First-principles data

Compound, Case, Functional, Remark, Result
amorphous ternary oxide containing indium and zinc in a mole ratio of 2 to 1, "O atom (bonded to 2 In and 1 Zn; 3.36 Å from the defect) at interstitial H (charge +1; as a hydroxyl; nearest metals Zn at 2.3 Å, Zn at 2.4 Å, In at 2.7 Å, Zn at 2.9 Å and In at 2.9 Å)", LAK on r2SCAN geometries, such values missed their lab check; a learned potential made the glass, ¹⁷O QCC (C_Q) 4.75 MHz
"MoSi2(10-11) surface reaction MoBr2* → MoBr* + Br* (hexagonal crystal structure, Si-terminated slab)", -, rev-vdW-DF2, -, molybdenum-bromine distance in the activated complex (bond being broken) 2.59 Å; magnitude of the TS imaginary frequency with the slab atoms held fixed 7 cm-1; net adsorbate charge at the transition state from Bader analysis -0.21 e; zero-point energy contribution to the forward activation barrier -0.01 eV
α-cristobalite SiO2(101) with 4.9 Q3 silanols (single Si-OH) per nm², "reaction O-Cu(hfac)* + H2 → O-CuH* + Hhfac (co-reactant's ligand exchange; following O-H* + Cu(hfac)2 → O-Cu(hfac)* + Hhfac; the grafted Cu is bonded to one O of the surface), in-plane supercell area 1.63 nm²", r2SCAN+rVV10, not checked against measurements, precursor-state adsorption energy before reaction (negative = bound) -0.22 eV; energy of the separated products relative to the separated reactants 1.55 eV; reaction energy excluding product desorption (separated reactants to adsorbed products) 0.84 eV; energy cost of desorbing the gaseous product from the surface 0.71 eV
baddeleyite-type HfO2, "(Si_Hf–Sn_Hf) defect complex, most stable configuration of each charge state", DD-r2SCAN, not checked against measurements, minimum principal component of the elastic dipole tensor for q = 0 (positive = expansive) -9.6 eV; second-largest principal component of the elastic dipole tensor for charge state 0 (positive if the defect expands the lattice) -0.7 eV; largest principal value of the elastic dipole tensor in charge state 0 (positive for lattice expansion) 13.1 eV